Calculated properties

Task: estimate the r2SCAN result for hexagonal CdNi₆Zn (No. 187).
Answer: density of states within about 0.2 eV of the Fermi level 0.840 states/eV per atom, spin polarisation near the Fermi level -62.71 % and largest spin moment on one atom 0.532 μB